* (101) surface of α-cristobalite SiO<sub>2</sub> with a single-silanol density of 4.9 nm⁻², etch step (*O)3SiCl + HF(g) + H2O(g) → (*O)2SiClF + *OH + H2O(g) (HF breaking the Si-O back bond, with H2O as the proton's relay), cell area 1.63 nm²: HSE06-D3(BJ)//r2SCAN+rVV10 with a CCSD(T) cluster correction (remark: r2SCAN+rVV10 missed its lab check on barriers; a higher saddle may lie on the way; a lower path may exist) activation barrier relative to the adsorbed reactants 1.74 eV, transition-state energy relative to the separated reactants 0.53 eV, reverse activation barrier with respect to the adsorbed final state 0.62 eV